First-principles data

- rhombohedral LaAlO3 (R-3c), Ca on La's site next to Sr on La's site: HSE06 (remark: the host may rearrange around Ca_La–Sr_La(0)) binding energy Eb (neutral pair from neutral constituents, positive if bound) 0.62 eV